First-principles data

## C16H22S8 (No. 2)
rVV10 results
bulk elastic modulus: 12 GPa

## Nb3WC2N2 (No. 156)
WC results
formation energy: -0.78 eV/atom

## Li2CdSiSe3Te (No. 8), at 0.5 GPa
HSE06 hybrid DFT results
theoretical minimum direct band gap: 2.541 eV

## Sr3PbS4 (No. 123)
DFT (PBEsol) results
formation energy: -1.79 eV/atom

## Ta2CoPt2CuAl2 (No. 115)
DFT (PBEsol) results
magnetic moment: 0.11 μB/atom

## ordered Zr0.75Ti0.25Se (No. 43), under biaxial strain of -0.8% in the (100) plane
DFT (PBEsol) results
mean density of states in a window of roughly ±0.4 eV centred on E_F: 0.455 states/eV per atom
strain energy: 1.752 meV atom⁻¹
average in-plane stress (σ_xx + σ_yy)/2 (tensile > 0): -1.799 GPa

## CsBaP (No. 216)
PET-OMAD-S (machine-learned potential) results
remark: without LO-TO splitting
highest Γ-point phonon frequency: 159 cm-1

## RhCu5 (No. 12)
LAK results
mean density of states in a window of roughly ±0.2 eV centred on E_F: 0.418 states/eV per atom